Calculated properties

a (110)-oriented tetragonal InTa3 surface [P4/mmm, tetragonal] (9.6 Å thick film) was studied in BLYP (remark: doubtful: it includes the strain energy of another functional's geometry), where its E_surf equals 1.35 J/m2.